SeTe2Zr (P21/m, no. 11) was studied in DFT-LDA, where its density of states N(E) averaged over approximately E_F ± 0.4 eV equals 0.237 states/eV per atom.
ordered ScSe0.5S0.5 (R3m, no. 160) was studied in AM05, where its density of states N(E) averaged over approximately E_F ± 0.4 eV equals 0.359 states/eV per atom.
Cr4Ir3Rh (I4/mmm) was studied in LAK, where its density of states N(E) averaged over approximately E_F ± 0.4 eV equals 0.916 states/eV per atom.
Within r2SCAN+rVV10, CoFeMn2Ni8 (Fmmm, no. 69) (remark: not the ground state) is found to have a density of states N(E) averaged over approximately E_F ± 0.4 eV of 0.804 states/eV per atom, a spin polarization P close to the Fermi level of -56.85 % and a maximum site-projected spin moment of 3.611 Bohr magnetons.
AsBiGa4In2P3Sb (C2, no. 5) was studied in MS0, where its density of states N(E) averaged over approximately E_F ± 0.4 eV equals 0.055 states/eV per atom.
TaV5 (C2/m) was studied in r²SCAN, where its density of states N(E) averaged over approximately E_F ± 0.4 eV equals 1.541 states/eV per atom and its Γ-point frequency of the computational cell's topmost phonon branch equals 260.6 cm-1.
PbSiTe3 (P-31m, no. 162) was studied in HSEsol, where its density of states N(E) averaged over approximately E_F ± 0.4 eV equals 0.414 states/eV per atom.
Within HSE12s, Na2N2Cl (C2/m) is found to have a density of states N(E) averaged over approximately E_F ± 0.4 eV of 0.289 states/eV per atom.
Within WC, Hg5MgSSe5 (Cm, no. 8) is found to have a density of states N(E) averaged over approximately E_F ± 0.4 eV of 0.101 states/eV per atom.
Nb4Rh4Sn3Sb (P-43m) (-0.5% biaxial strain in the (111) plane) was studied in r2SCAN+SOC, where its density of states N(E) averaged over approximately E_F ± 0.4 eV equals 0.854 states/eV per atom, its energy difference ΔE with respect to the unstrained lattice equals 0.787 meV/atom and its half-trace of the in-plane stress tensor (compression negative) equals -1.322 GPa.
Cu5Sn (P2/m, no. 10) was studied in TASK, where its density of states N(E) averaged over approximately E_F ± 0.4 eV equals 0.249 states/eV per atom.
IrNiW2 (Pmmm, no. 47) was studied in optPBE-vdW, where its density of states N(E) averaged over approximately E_F ± 0.4 eV equals 0.713 states/eV per atom.